First-principles data

Formula; Symmetry; Functional; Lowest zone-centre optic mode frequency (negative when imaginary) [cm⁻¹]
In5GaPAs5; Cm, #8; MACE-MPA-0 (machine-learned potential); 47.28